Simulation summary

| Formula | Symmetry | Method | Remark | Net moment [μB/atom] |
|---|---|---|---|---|
| BeMg6B14O26F4 | F23 | r2SCAN | - | 0.00 |
| Al2MgGe4As2Te2 | P-3m1 | r2SCAN+rVV10 | - | 0.00 |
| CsTaWN4 | I-4 | r2SCAN+rVV10 | - | 0.00 |
| CoSi2O5 | C2/m | r2SCAN+U+rVV10 | the magnetic order is undecided | 0.00 |
| Pb15PtS32 | I4 | HSE06 | - | 0.00 |
| NaPb2BiSe4 | C2/m | r2SCAN+rVV10 | - | 0.00 |
| Th2K2As3 | R-3m | rev-vdW-DF2 | - | 0.00 |
| ZnScGaTiO6 | P2/m | r2SCAN | - | 0.00 |
| In4Ga4(TeO6)3(AsO4)2 | R-3 | r2SCAN+rVV10 | - | 0.00 |
| Bi16Te23 | C2/m | r2SCAN+rVV10 | - | 0.00 |
| CuIrNi6 | Fm-3m | r2SCAN | - | 0.61 |
| Mo2FeNiCa2Sr2O12 | P2_1/c | r2SCAN | - | 0.10 |